First-principles data

compound & symmetry & method & maximum squared thickness-shear coupling factor [%] & maximum effective transverse piezoelectric stress constant of a clamped thin film [C/m²] & highest figure of merit for piezoelectric energy harvesting [GPa] \\
\hline
SeS & No. 19 & r2SCAN+rVV10 and r2SCAN & 0.1 & 0.03 & 0.02 \\
InCdPS & No. 160 & r2SCAN+rVV10 and r2SCAN & 1.2 & 0.20 & 0.4 \\
Ga$_{7}$InN$_{8}$ & No. 8 & r²SCAN & 2.7 & 0.66 & 4.4 \\
Cr$_{4}$OF$_{11}$ & No. 1 & r2SCAN+U and HSE06 & 0.1 & 0.06 & 0.06 \\
Al$_{2}$AsP & No. 122 & r²SCAN & 0.0 & 0.03 & 0 \\
FeSnSbO6 & P42nm & r2SCAN+U and HSE06 & 0.0 & 0.04 & 0.02 \\
CuB2O4 & I-42d & r2SCAN and HSE06 & 0.4 & 0.17 & 0.6 \\
AlNiBi$_{2}$O$_{6}$ & No. 146 & r2SCAN+U and HSE06 & 7.9 & 0.85 & 3.2 \\